Simulation summary

Crystal & Space group & System & measured & Theory & Remark & Result \\
\hline
trigonal Hf3Br2Cl4 & P3m1, no. 156 & under biaxial strain of -0.75% in the (0001) plane & - & r²SCAN+D3(BJ) & - & directional harmonic mean hole mass ⟨1/mh*⟩⁻¹ 0.561 mₑ; elastic strain energy 1.650 meV atom⁻¹; average in-plane stress (σxx + σyy)/2 (tensile > 0) -1.417 GPa \\
Na4Co3IrTe8 & R-3m & - & - & PBEsol & - & average DOS within approximately ±0.4 eV of the Fermi level 0.423 states/eV per atom; elastic stiffness coefficient c11 62.97 GPa; elastic stiffness coefficient c12 31.40 GPa; elastic stiffness coefficient c13 23.83 GPa; elastic stiffness coefficient c33 81.40 GPa; elastic stiffness coefficient c44 -8.54 GPa \\
Li3LaAs2 & P-3m1 & - & - & PET-MAD-S 1.6 (machine-learned potential) & - & volume per atom 19.2 Å³ per atom \\
triclinic AlSF & P-1, no. 2 & - & - & LDA & - & theoretical energy gap 3.36 eV \\
orthorhombic Au3Ag4 & Immm, no. 71 & +1.5% axial strain in the [100] direction & - & SevenNet-l3i5 (machine-learned potential) & - & elastic strain energy 0.738 meV atom⁻¹; applied uniaxial stress (σ > 0 for tension) 0.817 GPa \\
orthorhombic Nb6MoPd & Pmmm, no. 47 & - & - & PET-OMAD-S (machine-learned potential) & - & ΔE relative to the I4/mmm configuration -32.44 meV atom⁻¹ \\
Cs2TlRhF6 & Fm-3m & - & - & DD-r²SCANH & - & absorption edge at α = 10 μm⁻¹ 7.549 eV; spectral reflectance at 589 nm 5.347 %; n at 589 nm 1.602; k (589 nm) 0.000; n at 193 nm 1.840; k (193 nm) 0.007 \\
KInI3 & R3 & - & - & PBEsol & - & elastic stiffness coefficient c13 11.72 GPa; elastic stiffness coefficient c33 14.99 GPa; elastic stiffness coefficient c44 7.48 GPa; VRH Poisson's ratio 0.347; speed of sound (longitudinal, polycrystalline) 2.235 km s⁻¹; vt (polycrystal) 1.083 km s⁻¹ \\
orthorhombic La4Ru3Cu & Pmm2, no. 25 & - & - & PET-OMat-S (machine-learned potential) & - & K0 63 GPa \\
trigonal Hf3TaSe8 & P-3m1, no. 164 & - & - & r²SCAN+rVV10 & - & formation enthalpy -1.37 eV/atom \\
1T''-VTe2 & C2/m, no. 12 & - & - & vdW-DF-cx & - & average DOS within approximately ±0.2 eV of the Fermi level 0.587 states/eV per atom \\
tetragonal Ba2MoWO8 & I-4, no. 82 & - & - & B1WC & - & theoretical energy gap 5.74 eV \\
wurtzite GaP & P63mc, no. 186 & at 6 GPa & GaP (zincblende, F-43m) at ambient pressure: hole mass 0.5 m_e (300 K) & r2SCAN & - & directional harmonic mean hole mass ⟨1/mh*⟩⁻¹ 0.304 mₑ \\
triclinic Ga2SnSi3O11 & P1, no. 1 & - & - & rev-vdW-DF2 & - & electron band mass 0.58 mₑ \\
orthorhombic Hf2Zr4MnSn2 & Amm2, no. 38 & - & - & HSE06 & - & formation enthalpy -0.17 eV/atom \\
HfCo2Al & P4/mmm & - & - & PBEsol & - & average DOS within approximately ±0.4 eV of the Fermi level 0.675 states/eV per atom; electron spin polarization in an energy window around EF 4.28 %; maximum spin magnetic moment on a single atom 0.187 μB \\
SiGa & I-4m2 & - & - & WC & - & average DOS within approximately ±0.2 eV of the Fermi level 0.433 states/eV per atom \\
trigonal ordered GaP0.5As0.5 & P3m1, no. 156 & - & - & GFN1-xTB (tight binding) & - & lowest Γ-point phonon frequency excluding acoustic modes (imaginary reported as negative) 45.34 1/cm \\
BaSrScHfO6 & F-43m & - & - & PBEsol & - & average DOS within approximately ±0.2 eV of the Fermi level 0.697 states/eV per atom; Hill-averaged shear modulus GH 78.93 GPa; E_Hill 200.3 GPa; elastic stiffness coefficient c11 291.1 GPa; elastic stiffness coefficient c12 70.76 GPa; elastic stiffness coefficient c44 62.98 GPa \\
cubic Cr3Fe & Pm-3n, no. 223 & - & - & PBEsol & doubtful & formation enthalpy 0.02 eV/atom \\
trigonal GaBNSb & P3m1, no. 156 & at 3 GPa & - & r²SCAN+rVV10 & - & volumetric change -3.566 % \\
Sr2Zn3Al5 & P-4m2 & +3% biaxial strain in the (110) plane, other dimensions held & - & r2SCAN & doubtful & average DOS within approximately ±0.2 eV of the Fermi level 0.349 states/eV per atom \\
trigonal Hf3S4SeTe & P3m1, no. 156 & - & - & LAK & - & theoretical energy gap 0.00 eV \\
orthorhombic MnNi5Cu6 & Immm, no. 71 & - & - & PBEsol & - & formation enthalpy 0.04 eV/atom \\